Simulation summary

α-cristobalite SiO2(101) with 4.9 single silanols per nm², reaction O-Hf(NEt2)3* + H2O → O-Hf(NEt2)2(OH)* + HNEt2 (co-reactant's ligand exchange; following O-H* + Hf(NEt2)4 → O-Hf(NEt2)3* + HNEt2; the grafted Hf is bonded to one O and one OH of the surface), 1.63 nm² cell by r²SCAN+rVV10 -> formed Hf-O bond length in the final state (FS) 2.02 Å, formed H-O bond length in the final state (FS) 0.98 Å